A hydrogen interstitial defect (H_i) in cubic Al3As4In in P-43m, #215 (ordered phase of the alloy) was studied in DD-RSH-CAM, where its nearest-neighbour H–As distance, charge state +1 equals 1.50 Å and its nearest-neighbour H–Al distance, charge state -1 equals 1.83 Å.